Computed values

Zn2BC2 (I4/mmm, no. 139) by PBEsol -> formation energy 0.73 eV/atom
Y3CuZn2 (P-3m1, no. 164) by SOGGA -> formation energy -0.28 eV/atom
BeMg3TeS3 (Cm, no. 8) by PBEsol -> formation energy -1.06 eV/atom
Sc3NiZn2 (P4/mmm) by MS0 (remark: doubtful: it includes the strain energy of another functional's geometry) -> formation energy -0.44 eV/atom
Cs2SrH4 (I4/mmm, no. 139) by vdW-DF2 -> formation energy -0.48 eV/atom
Sn2PbGe3Te6 (P1, no. 1) by HSE06 -> formation energy -0.18 eV/atom
V5Ru (Cmmm, no. 65) by r²SCAN -> formation energy -0.26 eV/atom
NaLiSc2Se4 (I-4, no. 82) by SCAN (remark: doubtful: it includes the strain energy of another functional's geometry) -> formation energy -1.60 eV/atom